Computed values

When oxygen vacancy near the a-Al2O3/a-SiO2 interface (3.1 Å from interface 1 in a-SiO2, coordinated by 2 Si) is calculated with HISS (remark: one site in one model; shallow levels aren't counted; includes a wider rearrangement of the stack), the equilibrium trap charge state with E_F at E_v of a-Al2O3 is 2 e and the stable charge state with the Fermi level at the conduction band minimum of a-Al2O3 is 0.00 e.